pseudomorphic Al0.25Ga0.75As/GaAs(001), interstitial H (charge -1; 4.8 Å into the Al0.25Ga0.75As from the interface; nearest its centre are H at 0.0 Å, Al at 1.7 Å and Ga at 2.5 Å) in a stack / PBEsol on HSE06 geometries (remark: atoms' shifts narrowly missed their lab check; one small model of the interface; the alloy is an ordered stand-in) / initial-state Al 2p binding energy shift due to the defect, for a single atom 1.7 Å from the defect centre -0.71 eV / change in Ga 2p binding energy on introducing the defect (initial-state model, 3-atom average at 2.5 Å from the defect centre) -0.35 eV / change in As 3d binding energy on introducing the defect (initial-state model, 3-atom average at 2.8 Å from the defect centre) -0.38 eV / change in As 3d binding energy on introducing the defect (initial-state model, 2-atom average at 2.9 Å from the defect centre) -0.22 eV / initial-state As 3d binding energy shift due to the defect, for a single atom 3.0 Å from the defect centre -0.22 eV / initial-state As 3d binding energy shift due to the defect, for a single atom 4.5 Å from the defect centre -0.36 eV
HF2⁻-mediated Ta–O bond breaking with NH4⁺ participation in the Ta2O5 model compound TaO(OH)2-OTaO(OH)2 in water, with 3 extra waters treated explicitly, 1 mol L⁻¹ preassembled etchant, metal first coordinates the incoming group / r2SCAN-D4/SMD//B3LYP-D4 (remark: this method missed its lab check; rough, as its top isn't a saddle; the metal has fewer neighbors than in many solids, so may react far more easily than its film; the metal may hold too few waters; ωB97M-V's barriers on metals are below measured ones; forms with a further bridge, which can be much lower, were left out) / common logarithm of the transition-state theory (TST) rate per bond per second with 1 molar pre-associated etchant at 25 °C 1.5
CdTe (F-43m) with As on 3.12% of the Te sites (4.5×10²⁰ cm⁻³), periodic array of neutral dopants, at the undoped r2SCAN+rVV10 lattice, no spin-orbit coupling / TASK on r2SCAN geometries (remark: the same calculation in HSE06 missed its lab check) / Burstein–Moss shift ΔE_BM (undoped host, rigid bands, same hole concentration) 0.241 eV / hole optical mass from rigid-band filling of the pure host to the same carrier concentration 0.619 mₑ / bare plasma frequency ω_p of the pristine host under rigid-band p-type doping to the same carrier density 1.00 eV
non-crystalline SiC hydrogenated to 42 at.% H (cell formula Si40C44H60), reaction Si-Si + H2S → Si-SH + H-Si of one molecule with one Si-Si bond, one site selected for a low-lying transition state, d(Si–Si) = 2.4 Å, attacked Si with 3 C and 1 Si neighbors, leaving Si with 3 C and 1 Si, ∠ at the latter = 96°, 101° and 118° from this bond / rev-vdW-DF2 on r2SCAN+rVV10 geometries (remark: not checked against measurements; the glass is a bond-switching model) / energy of the pre-reaction complex relative to the gas-phase molecule and the bare glass -0.26 eV
metal–ferroelectric–metal stack (P4mm KNbO3 (001) film, CoAl (001) electrodes with Co termination, short-circuited), 16 cation planes thick, ending in NbO2 below and KO above, CsCl-type CoAl strained to fit the film, abrupt single-domain model, polarized toward the top interface, at the interface that the polarization points away from / r2SCAN+rVV10 (remark: not checked against measurements) / density of atomic contacts across the interface between film-side O and electrode-side Co 12.7 per nm² / minimum distance between O in the film and Co in the electrode 1.89 Å / interatomic distance averaged over O(film)···Co(electrode) contacts 1.89 Å / density of atomic contacts across the interface between film-side Nb and electrode-side Co 25.4 per nm² / minimum distance between Nb in the film and Co in the electrode 2.78 Å / interatomic distance averaged over Nb(film)···Co(electrode) contacts 2.78 Å
surface step Si3H8* + Cl* → SiH3SiH2SiH2* + HCl* on Si-terminated tetragonal WSi2(112) with 8.0 Cl per nm² already adsorbed, 1.24 nm² surface supercell / harmonic transition-state theory on rev-vdW-DF2 (remark: this method missed its lab check on clean surfaces' barriers; the surface itself rearranges; the layer rearranges into a lower form than its reference; the layer has a lower arrangement that the search missed; the barrier may be too high, as the path starts above the reactants' lowest state; the layer rearranges into a higher form than its reference, and a lower one may exist; may include a further rebuilding of the surface) / common logarithm of the rate constant of the forward reaction in s⁻¹ per site, at 200 °C and unit coverages -8.2 / common logarithm of the rate constant of the forward reaction in s⁻¹ per site, at 300 °C and unit coverages -4.8 / common logarithm of the rate constant of the forward reaction in s⁻¹ per site, at 400 °C and unit coverages -2.3 / log10(k_rev/s⁻¹) at 300 °C, per site at unit coverages 2.7
aqueous cleavage of the Ge-Si bond of GeH-Si at a corner of a ten-atom cage cut from silicon and capped with H, as on a (111) face, with Si elsewhere (a cluster model of SiGe) by OH⁻, 3 additional explicit water molecules, 1 M etchant, direct pathway without adduct formation / PBE0-D3(BJ)/SMD//B3LYP-D4 (remark: this method missed its lab check; ωB97M-V's barriers for Ge and SiGe are far above those from measured etch rates) / log10 k (Eyring, per bond, k in s⁻¹, 25 °C, 1 M etchant) -9.3
GeSe2 in non-crystalline form, one Xe atom, at the bottleneck of one simulation cell, centered 2.17 Å from the nearest atom of the unperturbed glass, shortest guest–host contact Xe···Se 3.50 Å / r2SCAN on r2SCAN+rVV10 geometries (remark: not checked against measurements; a learned potential made the glass; the top is approximate, as no saddle converged) / energy barrier for permeation from the gas phase to the highest saddle point on the most favourable path through the glass 1.29 eV / migration barrier from the lowest-energy site to the highest saddle point on the most favorable path through the glass 1.27 eV
In-Ga-O in the amorphous phase (In:Ga at. ratio 1:5), In atom (with a share of the trapped electrons; neighbours O at 2.11, 2.13, 2.18, 2.42 and 2.43 Å; nearest metal Ga at 2.63 Å; 3.1 Å from the defect) at interstitial H (charge -1; as a hydroxyl; nearest metals Ga at 2.5 Å, Ga at 2.5 Å, Ga at 2.6 Å, Ga at 2.6 Å and Ga at 2.9 Å) / HSE06 ΔSCF on r2SCAN geometries (remark: not checked against measurements; a learned potential made the glass; metals trap two of the electrons, and in HSE06 such forms are almost never as stable as charge +1; includes a lasting rearrangement of the glass; without the cell's charged background, about 0.2 eV higher per unit of positive charge) / In 3d core-level shift (CLS) from the mean In binding energy in the pristine film -0.54 eV
Ga-Zn-O in the amorphous phase (Ga:Zn at. ratio 2:1), O atom (bonded to 2 Ga and 1 Zn; 3.86 Å from the defect) at an O vacancy (charge +2; the missing O was bonded to 2 Ga and 1 Zn; nearest metals Ga at 2.1 Å, Zn at 2.1 Å, Ga at 2.5 Å, Zn at 2.8 Å and Ga at 3.1 Å) / LAK on r2SCAN geometries (remark: such values missed their lab check; a learned potential made the glass; includes a lasting rearrangement of the glass) / ¹⁷O quadrupole coupling constant (C_Q) 5.08 MHz
fluorinated monoclinic ZrO2(-111) (F: 18.0 nm⁻²), etch step *ZrF4 + *O + HF(g) + HF(g) → *ZrF4-F + *O-H + HF(g) (HF splitting its H-F bond over ZrF4 and O, with a second HF as the proton's relay), site Zr initially bonded to O at 1.97, 1.99, 2.24 Å and F at 2.02, 2.07, 2.16, 2.36 Å, 1.33 nm² cell / r2SCAN+rVV10 (remark: the surface is metastable, as it has a lower form) / highest occupied energy level of the slab relative to vacuum after the reaction step and removal of any gaseous product -9.72 eV / lowest unoccupied eigenvalue of the reacted slab, referenced to the vacuum level, with no gas-phase products present -5.11 eV / shift in the out-of-plane dipole per cell relative to the pre-step surface (positive toward vacuum, after reaction and loss of any volatile product) -0.10 e Å
3C-SiC, hydrogen at an interstitial site (H(i)), N↑ − N↓ equivalent to 1 μB at q = 0 and 0 μB at q = -1, higher-lying local minimum at q = 0 / DD-r2SCAN (remark: one charge is never the lowest (negative U); such values missed their lab check) / photon energy of vertical emission on electron capture at charge 0, if radiative 0.92 eV / vertical electron photoionization energy of the defect in charge state -1 1.97 eV / vertical emission energy for recombination of a valence band hole with the defect in charge state -1 0.63 eV / vertical valence-band-to-defect transition energy, initial charge 0 1.69 eV